r²SCAN run on V₂B₃ (space group Cmcm, orthorhombic) finished: heat of formation = -0.8 eV atom⁻¹; vs experiment: formation enthalpy -345.18 kJ/mol (298 K)